Relaxed structures from a DFT study of these cases:
- a (111) superlattice of perovskite CaTiO3 and CaHfO3; 3 and 1 cation planes in turn, stress-free
- perovskite CaHfO3; stress-free

They can include metastable forms, forms that only their symmetry keeps from distorting, and reference structures, such as a clean host or a free molecule. Many lattices were held, and may come from another functional. Learned potentials proposed many of the starting structures, and made any amorphous part.

A crystal, started in the perovskite structure (Ca4HfTi3O12), loosely relaxed in PBEsol with the lattice free:
{"group": "P-1", "cell": {"a": 5.383, "b": 9.447, "c": 9.465, "alpha": 71.36, "beta": 89.92, "gamma": 89.91}, "sites": [["Ca", "2i", 0.0077, 0.3944, 0.3596], ["Ca", "2i", 0.0131, 0.9028, 0.8425], ["Ca", "2i", 0.4885, 0.6477, 0.1102], ["Ca", "2i", 0.4901, 0.1491, 0.5945], ["Hf", "1c", 0, 0.5, 0], ["Hf", "1d", 0.5, 0, 0], ["O", "2i", 0.0814, 0.8834, 0.3683], ["O", "2i", 0.0917, 0.3879, 0.8531], ["O", "2i", 0.1937, 0.8683, 0.0842], ["O", "2i", 0.2087, 0.1652, 0.3765], ["O", "2i", 0.2094, 0.6769, 0.8713], ["O", "2i", 0.2108, 0.3755, 0.5804], ["O", "2i", 0.2892, 0.6244, 0.3369], ["O", "2i", 0.2917, 0.9171, 0.6242], ["O", "2i", 0.2917, 0.1266, 0.8212], ["O", "2i", 0.3049, 0.4198, 0.1322], ["O", "2i", 0.4055, 0.1446, 0.1137], ["O", "2i", 0.4203, 0.635, 0.6142], ["Ti", "1b", 0, 0, 0.5], ["Ti", "1h", 0.5, 0.5, 0.5], ["Ti", "2i", 0.0018, 0.2522, 0.7453], ["Ti", "2i", 0.4991, 0.2508, 0.2506]]}

A crystal, started in the perovskite structure (Ca4HfTi3O12), relaxed in PBEsol with the lattice free:
{"group": "P2_1/c", "cell": {"a": 9.401, "b": 5.512, "c": 9.36, "beta": 109.88}, "sites": [["Ca", "4e", 0.141, 0.5468, 0.382], ["Ca", "4e", 0.3781, 0.0481, 0.6209], ["Hf", "2c", 0, 0, 0.5], ["O", "4e", 0.0827, 0.5283, 0.8225], ["O", "4e", 0.1323, 0.1986, 0.0806], ["O", "4e", 0.1802, 0.7085, 0.1269], ["O", "4e", 0.3359, 0.2121, 0.875], ["O", "4e", 0.3759, 0.7093, 0.917], ["O", "4e", 0.4164, 0.0224, 0.1633], ["Ti", "2b", 0.5, 0, 0], ["Ti", "4e", 0.2517, 0.5008, 0.7486]]}

A crystal, started in the perovskite structure (Ca4HfTi3O12), relaxed in r2SCAN+rVV10 with the lattice free:
{"group": "P2_1/c", "cell": {"a": 9.413, "b": 5.511, "c": 9.377, "beta": 109.85}, "sites": [["Ca", "4e", 0.1401, 0.5454, 0.3814], ["Ca", "4e", 0.3782, 0.0462, 0.6211], ["Hf", "2c", 0, 0, 0.5], ["O", "4e", 0.0838, 0.5268, 0.8238], ["O", "4e", 0.1314, 0.1984, 0.0813], ["O", "4e", 0.1793, 0.7084, 0.1276], ["O", "4e", 0.3362, 0.2121, 0.8746], ["O", "4e", 0.3763, 0.7095, 0.9166], ["O", "4e", 0.4157, 0.0216, 0.1627], ["Ti", "2b", 0.5, 0, 0], ["Ti", "4e", 0.2517, 0.501, 0.7485]]}

A crystal, started in the perovskite structure (Ca4HfTi3O12), relaxed in LDA with the lattice free:
{"group": "P2_1/c", "cell": {"a": 9.306, "b": 5.467, "c": 9.262, "beta": 109.91}, "sites": [["Ca", "4e", 0.1414, 0.5493, 0.3824], ["Ca", "4e", 0.3776, 0.0508, 0.6205], ["Hf", "2c", 0, 0, 0.5], ["O", "4e", 0.0814, 0.5298, 0.8208], ["O", "4e", 0.1328, 0.1976, 0.0793], ["O", "4e", 0.1818, 0.7076, 0.1268], ["O", "4e", 0.3347, 0.211, 0.875], ["O", "4e", 0.3761, 0.708, 0.9182], ["O", "4e", 0.4176, 0.0233, 0.1645], ["Ti", "2b", 0.5, 0, 0], ["Ti", "4e", 0.2519, 0.5007, 0.7488]]}
